Calculated properties

At the PBEsol on HSE06 geometries level, a P-on-Al substitution in 2H-AlN (charge +1, spin 1/2, about Cs symmetry, nucleus: Al with 4 N at 1.87 to 1.93 Å, 3.18 Å from the atom with the most spin) (remark: this charge is never the stable one) shows a quadrupole coupling eQVzz/h of ²⁷Al of 4.35 MHz and a net spin on the atom (in its Voronoi cell) of 0.029 electrons.

According to r2SCAN on HSE06 geometries, the N–H complex (N_O–H_i) in sapphire (Al2O3) (charge +1, spin 1/2, about C1 symmetry, nucleus: Al with 5 O at 1.83 to 1.94 Å, 1 N at 1.93 Å and 1 H at 2.06 Å, 1.93 Å from the atom with the most spin) has a quadrupole coupling eQVzz/h of ²⁷Al of -4.22 MHz and a net spin on the atom (in its Voronoi cell) of -0.001 electrons.